r2SCAN gives monoclinic MgAg$_4$Sn (C2/m, No. 12) a ρλ product along the least favorable axis of 15.0 ×10⁻¹⁶ Ω m².
r2SCAN gives orthorhombic FeAsSe (Pmn2$_1$, No. 31) a ρλ product along the least favorable axis of 162 ×10⁻¹⁶ Ω m².
r2SCAN gives Sc2Mg3Al3 (P-6m2) a ρλ product along the least favorable axis of 19.0 ×10⁻¹⁶ Ω m².
r2SCAN predicts that rhombohedral Mg$_3$Rh$_4$Si (R-3m, No. 166) has a ρλ product along the least favorable axis of 13.3 ×10⁻¹⁶ Ω m².
r2SCAN gives tetragonal Mg$_5$Ga$_2$Sn (I4/mcm, No. 140) a ρλ product along the least favorable axis of 16.7 ×10⁻¹⁶ Ω m².
r2SCAN predicts that hexagonal Mg$_2$IrSn (P6$_3$/mmc, No. 194) has a ρλ product along the least favorable axis of 37.0 ×10⁻¹⁶ Ω m².
r2SCAN gives Pd3Bi2Se2 (C2/m) a ρλ product along the least favorable axis of 34.3 ×10⁻¹⁶ Ω m².
r2SCAN predicts that LaNi12B6 (Cmc21) has a ρλ product along the least favorable axis of 46.4 ×10⁻¹⁶ Ω m².
r2SCAN predicts that hexagonal YZrIr (P-62m, No. 189) has a ρλ product along the least favorable axis of 21.0 ×10⁻¹⁶ Ω m².
r2SCAN gives rhombohedral Ba$_2$Sc$_2$Mg$_{15}$ (R-3m, No. 166) a ρλ product along the least favorable axis of 26.5 ×10⁻¹⁶ Ω m² and a current spin polarisation P of -13 %.
r2SCAN gives α-Ce$_2$S$_3$ a ρλ product along the least favorable axis of 523 ×10⁻¹⁶ Ω m² and a current spin polarisation P of 54 %.
r2SCAN gives monoclinic MgAu$_3$In$_5$ (C2/c, No. 15) a ρλ product along the least favorable axis of 15.3 ×10⁻¹⁶ Ω m².